DFT results

InCdSrSb₂ [No. 166] (start: HSE06) was studied in G0W0 from HSE06 with spin-orbit coupling, where its classification margin from one-shot GW equals 0.21 eV, its signed inversion gap at the G0W0 level (negative when bands are inverted) equals 0.21 eV and its lasting inversion energy E_inv at the G_0W_0 level equals 0.21 eV.
AuAs2P [I-42d] (start: HSE06) was studied in G0W0 from HSE06 with spin-orbit coupling, where its classification margin from one-shot GW equals 0.59 eV, its signed inversion gap at the G0W0 level (negative when bands are inverted) equals -1.03 eV and its lasting inversion energy E_inv at the G_0W_0 level equals -0.59 eV.
Within G0W0 from HSE06 with spin-orbit coupling, CdIn2GeAs4 [I-42m] (start: HSE06) is found to have a classification margin from one-shot GW of 0.37 eV and a signed inversion gap at the G0W0 level (negative when bands are inverted) of 0.37 eV.
PbGa₄NaSb₃ [No. 215] (start: HSE06) was studied in G0W0 from HSE06 with spin-orbit coupling, where its classification margin from one-shot GW equals 0.49 eV, its signed inversion gap at the G0W0 level (negative when bands are inverted) equals -0.49 eV and its lasting inversion energy E_inv at the G_0W_0 level equals -0.49 eV.